Simulation summary

ScInAl2O6 (space group P-3m1) | PBEsol | ΔHf: -2.88 eV per atom
SnGe (space group Imm2, #44) | GFN1-xTB (tight binding) | mean atomic volume: 28.3 Å³ per atom
Ge5SnN8 (space group Pm), -1% biaxial strain in the (100) plane | PBE | ΔE vs. the undeformed cell: 2.288 meV per atom | mean in-plane normal stress in the tension-positive convention: -2.731 GPa
GaAlAsSb (space group R3m), +2.4% biaxial strain in the (0001) plane, other dimensions held | PET-OMAD-S (machine-learned potential) | lowest zone-center optical phonon frequency (negative if imaginary): 55.84 cm⁻¹
NiMoP2 (space group P63/mmc, #194) | MACE-MPA-0 (machine-learned potential) | mean atomic volume: 13.3 Å³ per atom
Ti2SiGe3 (space group Cm, #8) | r²SCAN | average nearest-neighbor distance at the 4-coordinate Ti site: 2.614 angstrom
Ti3Co2NiSi3 (space group Amm2, #38) | PET-OMat-S (machine-learned potential) | mean atomic volume: 13.0 Å³ per atom
C (space group Fd-3m, #227), -2% biaxial strain parallel to (001) | HSE06@PBE | calculated Eg (direct): 6.809 eV; vs lab value: unstrained C (diamond, Fd-3m): smallest direct gap 7.02 eV (single crystal, 295 K, reflectance)